DFT results

According to r²SCAN, YRu2P2 (P4/nmm) has a formation energy of -1.05 eV/atom.
According to MACE-MPA-0 (machine-learned potential), BiTaTe₄ (C2/m) (remark: doubtful: it includes the strain energy of another functional's geometry) has a formation energy of -0.22 eV/atom.
At the MACE-MPA-0 (machine-learned potential) level, BaGaO₃ (Pm3̄m) shows a formation energy of -2.08 eV/atom.
According to rSCAN, Ba2Ca2AsBiS (I4mm) (remark: doubtful: it includes the strain energy of another functional's geometry) has a formation energy of -1.53 eV/atom.
According to OFR2, LaAg₂GeSb (P4/nmm) (remark: doubtful: it includes the strain energy of another functional's geometry) has a formation energy of -0.50 eV/atom.
At the vdW-DF2 level, Hf₃Sb₄ (I4/mmm) (remark: doubtful: it includes the strain energy of another functional's geometry) shows a formation energy of 0.01 eV/atom.
At the r²SCAN level, V₂IrCo (R3̄m) (remark: not the ground state; doubtful) shows a formation energy of -0.28 eV/atom.
At the r²SCAN level, Ti5Mg3 (Cmmm) shows a formation energy of 0.20 eV/atom.
According to RPA@r2SCAN, ZrPdCuIn (F-43m) has a formation energy of -0.55 eV/atom.
According to r²SCAN, CsMnRuO₆ (P3̄1m) has a formation energy of -1.35 eV/atom.
According to vdW-DF3-opt2, Ru₃Ag₂Cu₂ (I4mm) (remark: doubtful: it includes the strain energy of another functional's geometry) has a formation energy of 0.31 eV/atom.
According to BEEF-vdW, Ba4HfSn2RuO12 (R-3m) (remark: doubtful: it includes the strain energy of another functional's geometry) has a formation energy of -2.44 eV/atom.
According to PET-MAD-S 1.6 (machine-learned potential), Na₂BaBe₂F₈ (R3̄m) has a formation energy of -3.57 eV/atom.
At the PBE level, Nb₂Co₃Pb (P6₃/mmc) shows a formation energy of 0.17 eV/atom.
At the r²SCAN level, Sc₃CoAg₂ (Cmmm) shows a formation energy of -0.25 eV/atom.
At the SevenNet-0 (machine-learned potential) level, Zn6Te5Se (C2/m) shows a formation energy of -0.24 eV/atom.
According to r2SCAN+SOC, BaAg₂ZnPb (Imm2) has a formation energy of -0.28 eV/atom.
According to WC, Ti₂PtNiSi₂ (R3m) (remark: doubtful: it includes the strain energy of another functional's geometry) has a formation energy of -0.87 eV/atom.
At the PBEsol level, Mg₃Hg₂Se₅ (R3m) shows a formation energy of -0.80 eV/atom.
At the SevenNet-l3i5 (machine-learned potential) level, Sc6SnGeO4 (C2/m) shows a formation energy of -2.04 eV/atom.
At the r²SCAN level, InGaCl₆ (C2) (remark: doubtful: it includes the strain energy of another functional's geometry) shows a formation energy of -1.32 eV/atom.
According to RPA@r2SCAN, CuScS₂ (P4̄m2) has a formation energy of -1.37 eV/atom.
According to AM05, Mn₂ZnC (R3̄m) (remark: doubtful: it includes the strain energy of another functional's geometry) has a formation energy of -0.08 eV/atom.
At the PBEsol level, Be2Zn3S4Te (R3m) shows a formation energy of -0.73 eV/atom.
At the OFR2 level, WCr₃P₆Sb₂ (Cm) (remark: doubtful: it includes the strain energy of another functional's geometry) shows a formation energy of -0.17 eV/atom.
At the PET-MAD-S 1.6 (machine-learned potential) level, Y3RuTl3Ge2 (P-62m) shows a formation energy of -0.51 eV/atom.
According to PBEsol, Ta2MoSi2C5 (P3m1) (P3m1 order with 0% unlike pairs) has a formation energy of 0.07 eV/atom.
At the PET-OMAD-S (machine-learned potential) level, K₂Cu (P6/mmm) shows a formation energy of 0.55 eV/atom.
At the PBEsol level, MnFe₄Pt₄Ni (P4mm) shows a formation energy of -0.15 eV/atom.
According to revTPSS, Co₇Ni (Fm3̄m) (remark: doubtful: it includes the strain energy of another functional's geometry) has a formation energy of 0.02 eV/atom.
At the r2SCAN+SOC level, PbSn₄S₂Te₃ (I4/mmm) (remark: doubtful: it includes the strain energy of another functional's geometry) shows a formation energy of -0.27 eV/atom.
According to r²SCAN, Au7AgPdSn3 (Imm2) has a formation energy of -0.07 eV/atom.